compound & space group & functional & remark & fraction of the bulk semilocal band gap retained at the surface [%] \\
\hline
BeHPSr & P3m1, No. 156 & derived from a search for surface states (r2SCAN) & - & 82 \\
Mg4InAsTe4 & Cmc21 & derived from a search for surface states (r2SCAN) & may differ on a face or cut of like energy & 100 \\
MgSiAs2 & Pna21 & derived from a search for surface states (r2SCAN) & may differ on a face or cut of like energy & 84 \\
ClMgSbSr & P63mc, No. 186 & derived from a search for surface states (r2SCAN+rVV10) & - & 99 \\
Ag2ZnBe3Al2Te8 & P-4 & derived from a search for surface states (r2SCAN+rVV10) & may differ on a face or cut of like energy & 87 \\
AlGa3N4 & Cmc21, No. 36 & derived from a search for surface states (r2SCAN) & may differ on a face or cut of like energy & 82 \\
Be6Mg2Se5Te3 & P1, No. 1 & derived from a search for surface states (r2SCAN+rVV10) & may differ on a face or cut of like energy & 97 \\
AlInP2 & Cm, No. 8 & derived from a search for surface states (r2SCAN) & may differ on a face or cut of like energy & 93 \\